DFT results

Task: estimate the SCAN result for Hf3Ga5 (Pmmm, orthorhombic) (remark: doubtful: it includes the strain energy of another functional's geometry).
Answer: energy of formation -0.51 eV/atom

Task: estimate the MACE-MPA-0 (machine-learned potential) result for LaMnRuP2 (F222, orthorhombic).
Answer: energy of formation -1.01 eV/atom

Task: estimate the HSE06+D3(BJ) result for Hf3VS2Se6 (P3m1, trigonal) (remark: doubtful: it includes the strain energy of another functional's geometry).
Answer: energy of formation -1.40 eV/atom

Q: What does r2SCAN give for La2Rh3Zn (R-3m)?
A: The energy of formation is -0.75 eV/atom.

In the lab, NbNi3 (δ) shows a formation enthalpy of -130 kJ/mol.
Task: estimate the r2SCAN result for gamma''-NbNi3.
Answer: energy of formation -0.28 eV/atom

Q: What does MS1 give for RuCo3Ag (R3m, rhombohedral) (remark: doubtful: it includes the strain energy of another functional's geometry)?
A: The energy of formation is 0.20 eV/atom.

Q: What does MACE-MPA-0 (machine-learned potential) give for Ti4InO3 (P63/mmc)?
A: The energy of formation is -1.94 eV/atom.

Task: estimate the r2SCAN+D3(BJ) result for Y5Te7 (C2/m, monoclinic) (remark: doubtful: it includes the strain energy of another functional's geometry).
Answer: energy of formation -1.67 eV/atom

Q: What does PBEsol give for HfZr2CrC4 (P-1) (P-1 order)?
A: The energy of formation is -0.57 eV/atom.

Task: estimate the MACE-MPA-0 (machine-learned potential) result for CaNi4Sb2 (R-3m, rhombohedral).
Answer: energy of formation -0.34 eV/atom

Experimentally, WO2 (P21/c) has a formation enthalpy of -570 kJ/mol (298 K).
Q: What does PBEsol give for WO2 (Fm-3m, cubic)?
A: The energy of formation is -1.51 eV/atom.

Task: estimate the PBEsol result for In2Al5P3Bi4 (R3m, rhombohedral).
Answer: energy of formation -0.02 eV/atom

Q: What does SCAN+rVV10 give for CdGa4Sb4Se (Cm, monoclinic) (remark: doubtful: it includes the strain energy of another functional's geometry)?
A: The energy of formation is -0.23 eV/atom.

Q: What does PBEsol give for Ba2BiBr (R-3m, rhombohedral)?
A: The energy of formation is -1.51 eV/atom.

Q: What does BEEF-vdW give for Ni4Mo3WS16 (C2, monoclinic)?
A: The energy of formation is -0.34 eV/atom.

Q: What does r2SCAN give for AlLuO3 (R-3c)?
A: The energy of formation is -3.39 eV/atom.

Q: What does SevenNet-l3i5 (machine-learned potential) give for Ag3InSe2 (R32, rhombohedral)?
A: The energy of formation is -0.05 eV/atom.

Task: estimate the PET-OMAD-S (machine-learned potential) result for In2BAl2N5 (I-4m2, tetragonal).
Answer: energy of formation -0.55 eV/atom

Q: What does GAM give for BaPbCl4 (P4/mmm, tetragonal)?
A: The energy of formation is -1.89 eV/atom.

Q: What does PET-OMat-S (machine-learned potential) give for BaSr4Y4 (I4/mmm, tetragonal)?
A: The energy of formation is 0.26 eV/atom.

Task: estimate the RPA@r2SCAN result for Zr2VSb (P4/mmm).
Answer: energy of formation -0.37 eV/atom

Q: What does PET-OMat-S (machine-learned potential) give for CoPt2PdGe4 (Pm, monoclinic)?
A: The energy of formation is -0.41 eV/atom.

Task: estimate the PBEsol result for WCu3 (Immm, orthorhombic).
Answer: energy of formation 0.42 eV/atom

Task: estimate the LDA result for Al3Ga2P2As3 (Cm, monoclinic) (remark: doubtful: it includes the strain energy of another functional's geometry).
Answer: energy of formation -0.45 eV/atom